At the HSE06 level, monoclinic Cd1 Ge1 Hg1 Te4 (#5) shows a direction-averaged hole mass m_h (harmonic mean) of 0.260 mₑ and a ΔE_mix vs. I-42m Hg2GeTe4 and I-42m Cd2GeTe4 of 0.991 meV per atom.